monoclinic FeAsO4 in P21/c, monoclinic
functional: r²SCAN
bulk modulus K: 82 GPa

Ti3W in P21/m, monoclinic
functional: r²SCAN
bulk modulus K: 137 GPa

MgBe2Te3 in Cc, monoclinic
functional: r2SCAN+rVV10
bulk modulus K: 52 GPa

BaSr2MgSi2O8 in P-3m1, trigonal
functional: r²SCAN
bulk modulus K: 110 GPa